First-principles data

Calculations on NiAs-type NiBi (P63/mmc) with DFT (PBE) yield an electronic density of states near the Fermi level (within about 0.4 eV) of 0.700 states/eV per atom.
With DFT (PBE), we obtain for In1 N6 Sc5 (Cmmm) a unit-cell parameter a of 4.552 angstrom, a lattice constant b of 13.67 angstrom and a length of lattice vector c of 4.552 angstrom.